Task: estimate the DFT (r2SCAN) result for NiFeTi3Mo17S39 (space group #1).
Answer: density 4.65 g/cm³, energy above competing phases 81 meV/atom, cohesive energy 4.79 eV/atom and states at Fermi level 0.16 per eV per atom

Q: What does DFT (r2SCAN) give for Co2HfGa (space group Fm-3m)?
A: The volume is 13.6 Å³/atom.

Task: estimate the a search for surface states (r2SCAN+rVV10) result for AgCuMgSiTe4 (space group #82) (face: (1 0 2)).
Answer: calculated part of the gap that surface states fill 0.52 eV, calculated reach of filled surface states into the gap 0.17 eV and calculated reach of empty surface states into the gap 0.35 eV

Q: What does hybrid DFT (HSE06) give for Na6Ca4(O2)(SO4)6 (space group #143)?
A: The calculated least direct gap is 5.95 eV.